Simulation summary

1. AgCl (F-43m), +1% uniaxial strain along [110]: PBE energy difference ΔE with respect to the unstrained lattice 0.077 meV/atom, uniaxial stress (tension positive) 0.110 GPa
2. ordered Mg0.25Zn0.75O (P3m1), [0001] axis strained uniaxially by +4.5%: PBEsol energy difference ΔE with respect to the unstrained lattice 10.40 meV/atom, uniaxial stress (tension positive) 6.812 GPa
3. WMo4 (Fmmm), +3.6% shear strain between [001] and [010]: EAM (force field) energy difference ΔE with respect to the unstrained lattice 9.260 meV/atom, shear stress σs 5.189 GPa
4. W2Si3C5 (I-4m2), -3% biaxial strain in the (001) plane, other dimensions held: PBEsol energy difference ΔE with respect to the unstrained lattice 36.04 meV/atom, average in-plane normal stress (+ tensile, − compressive) -17.79 GPa
5. RuPtCu2Al8 (C222), (001)-plane biaxial strain: -1.5%: PET-MAD-S 1.6 (machine-learned potential) energy difference ΔE with respect to the unstrained lattice 3.980 meV/atom, average in-plane normal stress (+ tensile, − compressive) -2.876 GPa
6. Na6PBi (P-6m2), (0001)-plane biaxial strain: +0.75%: RPBE energy difference ΔE with respect to the unstrained lattice 0.467 meV/atom, average in-plane normal stress (+ tensile, − compressive) 0.360 GPa
7. WPt (Pmma), (100) biaxial strain, ε∥ = -3%, ε⊥ = 0: CHGNet 0.3.0 (machine-learned potential) energy difference ΔE with respect to the unstrained lattice 68.25 meV/atom, average in-plane normal stress (+ tensile, − compressive) -25.02 GPa
8. In2Ga2AlAs5 (R3m), [1-100] axis strained uniaxially by +1%: PET-MAD-S 1.6 (machine-learned potential) energy difference ΔE with respect to the unstrained lattice 0.682 meV/atom, uniaxial stress (tension positive) 0.871 GPa
9. YSc2AlN4 (C2/m), (100)-plane biaxial strain: +1%: PET-OMat-S (machine-learned potential) energy difference ΔE with respect to the unstrained lattice 2.901 meV/atom, average in-plane normal stress (+ tensile, − compressive) 3.902 GPa
10. MoSTe (R3m), (0001)-plane biaxial strain: -2.4%: LDA energy difference ΔE with respect to the unstrained lattice 17.36 meV/atom, average in-plane normal stress (+ tensile, − compressive) -5.786 GPa
11. CaMgZn4As4 (P2/m), shear strain of +2.25% between the [100] and [010] directions: PBEsol energy difference ΔE with respect to the unstrained lattice 0.697 meV/atom, shear stress σs 0.511 GPa
12. ordered Si0.5Ge0.5 (I-4m2), [110] axis strained uniaxially by +2%: r2SCAN energy difference ΔE with respect to the unstrained lattice 3.269 meV/atom, uniaxial stress (tension positive) 2.432 GPa